First-principles data

LAK on r2SCAN geometries predicts that an O atom (bonded to 1 In and 2 Zn; 2.95 Å from the defect) at an O vacancy holding two H (charge +2; as one H on metal and a hydroxyl; the missing O was bonded to 2 In and 2 Zn; nearest metals Zn at 1.9 Å, In at 2.4 Å, Zn at 2.7 Å, In at 2.7 Å and Zn at 3.1 Å) in non-crystalline In-Zn oxide of metal composition In:Zn = 1:2 (remark: such values missed their lab check; a learned potential made the glass) has a ¹⁷O QCC (C_Q) of 3.17 MHz.